## Mg3ZnSi4O12 [C2]
DFT-PBEsol results
one-third of the trace of the high-frequency dielectric tensor: 2.484
directionally averaged long-wavelength refractive index: 1.576

## Sr4BiTe2Br [I4/mmm]
GAM results
remark: doubtful
one-third of the trace of the high-frequency dielectric tensor: 6.779
directionally averaged long-wavelength refractive index: 2.604

## Sr2Mg3O5 [Immm]
DFT (r2SCAN) results
one-third of the trace of the high-frequency dielectric tensor: 3.432
directionally averaged long-wavelength refractive index: 1.853

## RbMgSbI6 [P312], at 2 GPa
DFT (r2SCAN) results
one-third of the trace of the high-frequency dielectric tensor: 4.592
directionally averaged long-wavelength refractive index: 2.143
n_e − n_o: -0.177

## TiO2 [Pna21], -2% uniaxial strain along [010]
DFT-PBEsol results
one-third of the trace of the high-frequency dielectric tensor: 3.208
directionally averaged long-wavelength refractive index: 1.791
measured: unstrained TiO2 (phase not stated): refractive index = 2.71 (average index); unstrained TiO2 (rutile, P42/mnm): electronic permittivity = 7.37 (weighted mean over directions)

## Rb2PdSeS [C2/m]
r2SCAN+D3(BJ) results
one-third of the trace of the high-frequency dielectric tensor: 5.411
directionally averaged long-wavelength refractive index: 2.326

## Ba2ZnTe2F2 [P-4m2]
AM05 results
one-third of the trace of the high-frequency dielectric tensor: 5.852
directionally averaged long-wavelength refractive index: 2.419

## Ag2Au2SnPbO4 [C2], -0.5% biaxial strain in the (001) plane
DFT (r2SCAN) results
remark: doubtful
one-third of the trace of the high-frequency dielectric tensor: 7.833
directionally averaged long-wavelength refractive index: 2.799

## KScTe2 [P63/mmc], on the lattice of RbScTe2
DFT (LDA) results
remark: doubtful
one-third of the trace of the high-frequency dielectric tensor: 8.845
directionally averaged long-wavelength refractive index: 2.974

## RbBiO2 [C2/c]
r2SCAN+D3(BJ)-ATM results
one-third of the trace of the high-frequency dielectric tensor: 3.713
directionally averaged long-wavelength refractive index: 1.927

## LuLiO2 [P63/mmc]
DFT (r2SCAN) results
one-third of the trace of the high-frequency dielectric tensor: 3.303
directionally averaged long-wavelength refractive index: 1.817
n_e − n_o: -0.237

## InGaAlN3 [Cm]
DFT-PBEsol results
remark: doubtful
one-third of the trace of the high-frequency dielectric tensor: 6.206
directionally averaged long-wavelength refractive index: 2.491

## MgCdZnTe3 [R3m]
DFT-PBEsol results
remark: doubtful
one-third of the trace of the high-frequency dielectric tensor: 7.686
directionally averaged long-wavelength refractive index: 2.772

## BaSr2Zn3O6 [C2]
DFT (r2SCAN) results
one-third of the trace of the high-frequency dielectric tensor: 3.723
directionally averaged long-wavelength refractive index: 1.929

## PbMg2CdZn2Se6 [Cm]
DFT (r2SCAN) results
one-third of the trace of the high-frequency dielectric tensor: 6.193
directionally averaged long-wavelength refractive index: 2.489

## SrTiO3 [P21/m], +3% uniaxial strain along [001]
HLE16 results
one-third of the trace of the high-frequency dielectric tensor: 3.213
directionally averaged long-wavelength refractive index: 1.792
measured: unstrained SrTiO3 (Pm-3m): electronic permittivity = 6.2 (from n squared), refractive index = 2.49 (average index, visible)

## CaO3 [Aea2]
AK13 results
one-third of the trace of the high-frequency dielectric tensor: 2.740
directionally averaged long-wavelength refractive index: 1.655

## HfGeO4 [Pmmm]
DFT-PBEsol results
remark: doubtful
one-third of the trace of the high-frequency dielectric tensor: 5.005
directionally averaged long-wavelength refractive index: 2.237

## SrLiBi [P63/mmc]
DFT-PBEsol results
remark: doubtful
one-third of the trace of the high-frequency dielectric tensor: 13.37
directionally averaged long-wavelength refractive index: 3.657

## K2Na2Mg3ZnP4 [Fmm2]
DFT-PBEsol results
remark: doubtful
one-third of the trace of the high-frequency dielectric tensor: 7.181
directionally averaged long-wavelength refractive index: 2.680

## Ba2LuAsO6 [Fm-3m]
DFT (r2SCAN) results
one-third of the trace of the high-frequency dielectric tensor: 4.209
directionally averaged long-wavelength refractive index: 2.052
n_e − n_o: 0.000

## ZrS2 [Pbca]
r2SCAN+D3(BJ)-ATM results
one-third of the trace of the high-frequency dielectric tensor: 10.79
directionally averaged long-wavelength refractive index: 3.285
measured: ZrS2 (P-3m1): electronic permittivity = 9.23 (in the basal plane, infrared reflectivity), refractive index = 3.14 (at 589 nm, middle principal value)

## CdInGaSe2Te2 [C2], at 1 GPa
DFT-PBEsol results
remark: doubtful
one-third of the trace of the high-frequency dielectric tensor: 9.305
directionally averaged long-wavelength refractive index: 3.050

## Cd2Zn3S2Se3 [Imm2], +0.5% biaxial strain in the (001) plane
DFT-PBEsol results
remark: doubtful
one-third of the trace of the high-frequency dielectric tensor: 7.172
directionally averaged long-wavelength refractive index: 2.678